{"formula": "NbSi2", "sg": "P6222", "case": "Rh on Si's site", "xc": "r²SCAN", "remark": "not checked against measurements", "Rh impurity formation energy, referenced to bulk Rh and bulk Si [eV]": 1.16}
{"formula": "Ge/Si(001)-2×1 with its top layer made of Ge and nothing else adsorbed", "case": "reaction CH2* → CH* + H* (decomposition of an adsorbed fragment; the group's H moves to a surface Ge atom that is two bonds from its site) bridging the two atoms of one dimer (Ge and Ge), periodic cell with a 2.36 nm² cross section", "xc": "r²SCAN+rVV10", "remark": "this method missed its lab check on barriers", "activation energy [eV]": 2.62, "activation barrier for the reverse reaction [eV]": 1.40}
{"formula": "amorphous multicomponent oxide with In, Ga and Zn cations in a mole ratio of 3:2:1", "case": "O atom (bonded to 2 In, 1 Ga and 1 Zn; to 1 In, 1 Ga and 1 Zn without the defect; 3.84 Å from the defect) at an O vacancy (charge 0; the missing O was bonded to 1 In, 1 Ga and 1 Zn; nearest metals In at 1.8 Å, Ga at 2.5 Å, Zn at 2.6 Å, Zn at 2.7 Å and In at 3.3 Å)", "xc": "HSE06 on r²SCAN geometries", "remark": "such values missed their lab check; a learned potential made the glass; it may ionize in a larger cell", "oxygen-17 quadrupolar coupling C_Q [MHz]": -4.28}
{"formula": "subsurface O_i at the Si/Ti-terminated C54-TiSi2(131) surface", "case": "axes a < b < c, the most weakly bound atom of an adsorbed layer of 9.5 O atoms/nm² (7 per cell), with the others left on the surface, most stable site 2.15 to 4.3 Å deep", "xc": "rev-vdW-DF2", "remark": "this method missed its lab check on pure metals", "energy with respect to surface-adsorbed O [eV]": 2.06}